amorphous InGaZnO₄ generated with a cooling rate of 3 K/ps, O atom (bonded to 2 In and 1 Ga at 1.85 to 2.19 Å), defect-free quenched configuration #1 | HSE06 on r2SCAN geometries (remark: such values missed their lab check; a learned potential made the glass) | quadrupole coupling C_Q of ¹⁷O: 3.84 MHz